Ni-In-Sn compound Ni2InSn (space group Pmm2), neutral tin-site vacancy (V_Sn) (site 1 of 3), 24-atom simulation cell, with respect to the elemental phases
functional: SevenNet-0 (machine-learned potential)
ΔE_f: 2.3 eV